AuPdSb (space group P213) | BLYP (remark: doubtful: it includes the strain energy of another functional's geometry) | E<sub>f</sub>: -0.12 eV per atom